DFT (r2SCAN) run on tetragonal Ga10PdLa2 [No. 139], (101) surface, slab thickness = 4.3 Å finished: surface energy = 0.98 J/m²
PET-MAD-S 1.6 (machine-learned potential) run on tetragonal GaIn4As2Sb3 [No. 119], (100) surface, slab thickness = 6.7 Å finished: surface energy = 0.52 J/m²
r²SCAN+SOC run on hexagonal ZnRh3La2 [No. 194], (10-10) surface, slab thickness = 9.6 Å (remark: doubtful: it includes the strain energy of another functional's geometry) finished: surface energy = 1.31 J/m²
DFT (PBEsol) run on tetragonal Zn2Rh2Y [No. 127], (100) surface, slab thickness = 18.0 Å finished: surface energy = 1.94 J/m²
MACE-MPA-0 (machine-learned potential) run on MgCdHgTe3 [Cm], (010) surface, 4.6 Å film finished: surface energy = 0.15 J/m²
SevenNet-l3i5 (machine-learned potential) run on tetragonal AlPd2Y3 [No. 123], (110) surface, slab thickness = 4.9 Å finished: surface energy = 0.65 J/m²
DFT (PBEsol) run on ZnO [Pbca], (010) surface, 9.6 Å film finished: surface energy = 0.83 J/m²
DFT (r2SCAN) run on monoclinic Zn6S5Te [No. 5], (100) surface, slab thickness = 11.6 Å finished: surface energy = 0.53 J/m²
DFT (PBEsol) run on rhombohedral ZnMgSSe [No. 160], (11-20) surface, slab thickness = 6.0 Å finished: surface energy = 0.55 J/m²
DFT (PBEsol) run on tetragonal HfSc4Mg3 [No. 123], (110) surface, slab thickness = 11.4 Å finished: surface energy = 1.24 J/m²
r²SCAN+SOC run on trigonal Ti2NbSiC4 [No. 156], (11-20) surface, slab thickness = 8.1 Å (remark: doubtful: it includes the strain energy of another functional's geometry) finished: surface energy = 1.96 J/m²
DFT (r2SCAN) run on monoclinic GaFrS2 [No. 15], (001) surface, slab thickness = 10.9 Å finished: surface energy = 0.43 J/m²
hybrid DFT (HSE06) run on monoclinic calcium nitride [No. 12], (100) surface, slab thickness = 4.9 Å finished: surface energy = 0.93 J/m²
DFT (r2SCAN) run on tetragonal InPd2Y2 [No. 127], (100) surface, slab thickness = 15.3 Å finished: surface energy = 1.41 J/m²
DFT (PBEsol) run on trigonal Th2N2Se [No. 164], (11-20) surface, slab thickness = 6.0 Å finished: surface energy = 1.25 J/m²
hybrid DFT (HSE06) run on cubic RhLiNa2H6 [No. 225], (110) surface, slab thickness = 5.1 Å finished: surface energy = 0.50 J/m²
PET-OMat-S (machine-learned potential) run on tetragonal PdCoLaP2 [No. 129], (110) surface, slab thickness = 6.2 Å finished: surface energy = 1.12 J/m²
HSE12 run on orthorhombic Al3PAs2 [No. 36], (110) surface, slab thickness = 11.9 Å (remark: doubtful: it includes the strain energy of another functional's geometry) finished: surface energy = 0.82 J/m²
hybrid DFT (HSE06) run on orthorhombic W4VSi10 [No. 69], (001) surface, slab thickness = 11.3 Å (remark: doubtful: it includes the strain energy of another functional's geometry) finished: surface energy = 2.68 J/m²
WC run on monoclinic GaCdAgTe3 [No. 8], (010) surface, slab thickness = 8.9 Å (remark: doubtful: it includes the strain energy of another functional's geometry) finished: surface energy = 0.28 J/m²
hybrid DFT (HSE06) run on trigonal ZnAg6Ca2 [No. 164], (10-10) surface, slab thickness = 10.1 Å (remark: doubtful: it includes the strain energy of another functional's geometry) finished: surface energy = 0.74 J/m²
DFT (PBEsol) run on SrCaSi [F-43m], (110) surface, 5.2 Å film finished: surface energy = 0.61 J/m²
DFT (LDA) run on Sc2SiSe [Cmcm], (001) surface, 5.6 Å film (remark: doubtful: it includes the strain energy of another functional's geometry) finished: surface energy = 1.50 J/m²
DFT (PBEsol) run on orthorhombic Ag2ClBr [No. 42], (100) surface, slab thickness = 16.8 Å finished: surface energy = 0.09 J/m²
SOGGA run on rhombohedral MoTa7 [No. 166], (11-20) surface, slab thickness = 11.5 Å (remark: doubtful: it includes the strain energy of another functional's geometry) finished: surface energy = 2.80 J/m²
HSE03 run on Ca3Mg2Al7 [C2/m], (100) surface, 9.2 Å film (remark: doubtful: it includes the strain energy of another functional's geometry) finished: surface energy = 0.85 J/m²
DFT (PBEsol) run on Ni [Fm-3m], (111) surface, 12.0 Å film finished: surface energy = 2.30 J/m²; vs experimental value: Ni (Fm-3m): mean surface energy = 1.81 J/m² (solid-vapor, at the melting point)
vdW-DF-cx run on orthorhombic Pd4Te [No. 43], (010) surface, slab thickness = 6.6 Å (remark: doubtful: it includes the strain energy of another functional's geometry) finished: surface energy = 1.48 J/m²
WC run on monoclinic MnCoS3 [No. 11], (010) surface, slab thickness = 9.8 Å (remark: doubtful: it includes the strain energy of another functional's geometry) finished: surface energy = 0.90 J/m²
DFT (PBEsol) run on rhombohedral Cu2NiSr [No. 166], (10-10) surface, slab thickness = 3.6 Å finished: surface energy = 1.43 J/m²
r²SCAN+SOC run on cubic NbFr2Br6 [No. 225], (110) surface, slab thickness = 15.2 Å (remark: doubtful: it includes the strain energy of another functional's geometry) finished: surface energy = 0.11 J/m²
MACE-MPA-0 (machine-learned potential) run on rhombohedral Ga4InP2Sb3 [No. 160], (11-20) surface, slab thickness = 4.2 Å finished: surface energy = 0.38 J/m²